monoclinic HfO2 (space group P21/c), Sr on Hf's site, charge -1, spin 1/2, about C1 symmetry, nucleus: Hf with 7 O at 2.02 to 2.43 Å, 2.02 Å from the atom with the most spin by r2SCAN on HSE06 geometries (remark: this charge is never the stable one; the isotropic part lacks core polarization) → isotropic hyperfine coupling constant of ¹⁷⁷Hf -21.4 MHz, ¹⁷⁷Hf anisotropic hyperfine parameter b (A∥ = a + 2b) -0.81 MHz